Calculated properties

r2SCAN+rVV10 predicts that Tl2Bi8S13 (C2/m) has a formation energy from the elements of -0.47 eV atom⁻¹.
r²SCAN predicts that monoclinic RbK2GdF6 (C2/m, monoclinic) has a formation energy from the elements of -3.50 eV atom⁻¹.
r2SCAN+rVV10 predicts that monoclinic Rb2DyYSe4 (P2/m, monoclinic) has a formation energy from the elements of -2.04 eV atom⁻¹.
r2SCAN+rVV10 predicts that monoclinic Rb2ScU2S6 (C2/m, monoclinic) has a formation energy from the elements of -1.87 eV atom⁻¹.
r2SCAN+rVV10 predicts that KNaHgSe2 (P2/c) has a formation energy from the elements of -0.93 eV atom⁻¹.
r²SCAN predicts that tetragonal Mo2Ga5 (P4/mbm, tetragonal) has a formation energy from the elements of -0.12 eV atom⁻¹.
r2SCAN+rVV10 gives monoclinic CH4LaNaO7P2 (P2_1/c, monoclinic) a formation energy from the elements of -2.03 eV atom⁻¹.
r²SCAN gives rhombohedral Sc4IrPt2Zn (R-3m, rhombohedral) a formation energy from the elements of -1.05 eV atom⁻¹.